With SevenNet-0 (machine-learned potential), we obtain for the neutral Hf vacancy (14-fold site) in hexagonal Hf$_6$PtIn$_2$ (P-62m) (27-atom cell, from the pure elements) an E$_f$ of 2.11 eV.

With r2SCAN+rVV10, we obtain for neutral Ge on the Se site (site 1 of 5) in trigonal Sn$_3$Ge$_2$Se$_{10}$ (P-3m1) (45-atom cell, from the pure elements) (remark: doubtful: it relaxed to a cell whose proportions differ from the given one's by over 8%) an E$_f$ of 2.61 eV.

Calculations on neutral W on the Y site in monoclinic LiYW$_2$O$_8$ (P2/c) (48-atom cell, from the pure elements) with r2SCAN+D3(BJ) yield an E$_f$ of 7.32 eV.

With vdW-DF-cx, we obtain for the neutral Ge vacancy (site 4 of 6) in monoclinic SnGe$_6$Se$_3$Te$_4$ (Cm) (42-atom cell, from the pure elements) (remark: doubtful: it includes the strain energy of another functional's geometry) an E$_f$ of 1.07 eV.

Calculations on a neutral Si vacancy in SrCoSi (P4/nmm) (24-atom cell, from the pure elements) with r2SCAN meta-GGA yield an E$_f$ of 3.56 eV.

With r2SCAN+SOC, we obtain for the neutral In vacancy in hexagonal Sc$_{10}$In$_3$Sb$_3$ (P-62m) (32-atom cell, from the pure elements) an E$_f$ of 2.79 eV.

With GGA-PBEsol, we obtain for neutral S on the Se site (site 1 of 2) in trigonal Cd$_6$SSe$_5$ (P31m) (36-atom cell, from the pure elements) an E$_f$ of -0.13 eV.

With GGA-PBEsol, we obtain for a neutral Pt vacancy in Zr6PtIn (Pm-3) (32-atom cell, from the pure elements) an E$_f$ of 4.89 eV.

With GGA-PBEsol, we obtain for neutral Zn on the Pd site (next to 4 Cu, 6 Pd and 4 Zn) in tetragonal Pd$_3$CuZn$_2$ (P4/mmm) (24-atom cell, from the pure elements) an E$_f$ of 0.75 eV.

With r2SCAN+D3(BJ), we obtain for a neutral Cu-on-Au antisite (next to 10 Au and 2 Cu) in Au8Cu (I4/mmm) (27-atom cell, Cu-rich) an E$_f$ of 0.01 eV.

Calculations on neutral Al on the Hf site in tetragonal HfIr$_4$Al$_3$ (P4/mmm) (32-atom cell, from the pure elements) with MS0 (remark: doubtful: it includes the strain energy of another functional's geometry) yield an E$_f$ of 0.59 eV.

Calculations on the neutral O vacancy (next to 3 Mg and 1 Sn) in monoclinic Mg$_2$Sn$_2$GeO$_8$ (C2/m) (26-atom cell, from the pure elements) with HSE06 hybrid DFT yield an E$_f$ of 4.05 eV.

Calculations on neutral Rh on the Mn site in tetragonal TiMnRh$_2$ (P4/mmm) (32-atom cell, from the pure elements) with r2SCAN+rVV10 (remark: doubtful: it includes the strain energy of another functional's geometry) yield an E$_f$ of 1.72 eV.

With DFT-LDA, we obtain for neutral Mo on the Te site in rhombohedral Mo$_2$Se$_3$Te (R3m) (24-atom cell, from the pure elements) (remark: doubtful: it includes the strain energy of another functional's geometry) an E$_f$ of 4.39 eV.

With rVV10, we obtain for neutral interstitial B in tetragonal Ga$_4$BAs$_5$ (I-4) (40-atom cell, from the pure elements) (remark: doubtful: it includes the strain energy of another functional's geometry) an E$_f$ of 3.38 eV.

With PET-OMAD-S (machine-learned potential), we obtain for a neutral In vacancy (site 1 of 2) in Y12In3Al (P4/mmm) (32-atom cell, from the pure elements) an E$_f$ of 3.21 eV.

With vdW-DF2, we obtain for a neutral Ca vacancy in CaZn2Al2 (I4/mmm) (25-atom cell, from the pure elements) (remark: doubtful: it includes the strain energy of another functional's geometry) an E$_f$ of 2.25 eV.

With PBEsol+D3, we obtain for neutral Li on the Au site in cubic Li$_2$AuGe (F-43m) (32-atom cell, from the pure elements) (remark: doubtful: it includes the strain energy of another functional's geometry) an E$_f$ of 0.79 eV.

With SOGGA, we obtain for neutral Pd on the Sn site in a sheet of Pd$_5$SnTe$_2$ (32-atom cell, from the pure elements) (remark: doubtful: it includes the strain energy of another functional's geometry) an E$_f$ of 2.50 eV.

Calculations on the neutral Ni vacancy (next to 3 Ge, 5 Ni, 3 Ru and 3 Si) in trigonal Ru$_2$Ni$_5$Ge$_2$Si$_2$ (P3m1) (33-atom cell, from the pure elements) with r2SCAN meta-GGA yield an E$_f$ of 1.07 eV.

Calculations on the neutral Sc vacancy (14-fold site) in orthorhombic Mg$_5$Sc$_3$ (Cmmm) (32-atom cell, Mg-rich) with GGA-PBEsol yield an E$_f$ of 1.09 eV.

Calculations on the neutral Mg vacancy (site 2 of 2) in monoclinic Mg$_2$Cd$_3$ZnSe$_6$ (Cm) (36-atom cell, from the pure elements) with DFT-LDA (remark: doubtful: it includes the strain energy of another functional's geometry) yield an E$_f$ of 5.06 eV.

Calculations on a neutral N interstitial defect in trigonal Au$_2$Ag$_7$InSn$_2$ (P3m1) (48-atom cell, from the pure elements) with BEEF-vdW (remark: doubtful: it includes the strain energy of another functional's geometry) yield an E$_f$ of 2.39 eV.

Calculations on a neutral Ag vacancy in Mg4PdAg2Sn (R-3m) (32-atom cell, from the pure elements) with r2SCAN+rVV10 yield an E$_f$ of 0.35 eV.